DFT results

Formula; Space group; System; Theory; Calculated band-gap energy [eV]; measured
Y2Ir3Ga; R-3m, no. 166; -; DFT (PBEsol); 0.00; -
Ru2Pt3; R-3m; -; DFT (PBEsol); 0.00; -
Cu3AsS4; P-43m; -; mTASK; 0.00; Cu3AsS4 (enargite, Pmn21): band gap = 1.28 eV
RhSnPb; Cmce; 1 + 1 superlattice; DFT (r2SCAN); 0.00; -
Ir2TeSeF2; P3m1, no. 156; superlattice with a 2 + 2 repeat; DD-r2SCANH; 1.70; -
CrZrTaC3; Imm2, no. 44; -; optPBE-vdW; 0.00; -
Ca2Pd2Ga; Fdd2, no. 43; -; DFT (PBEsol); 0.00; -
MgTaPt2; P4/mmm, no. 123; -; hybrid DFT (HSE06); 0.00; -
CsRbKCu3AsP; R3m, no. 160; superlattice with a 2 + 2 repeat; TPSSh; 1.95; -
tetragonal BaO2; I4/mmm, no. 139; -; evGW0@r2SCAN; 4.16; -
HfZrN; P2/m, no. 10; -; r2SCAN+SOC; 0.00; -
LuBiO4; C2/c, no. 15; -; DFT (PBEsol); 0.50; -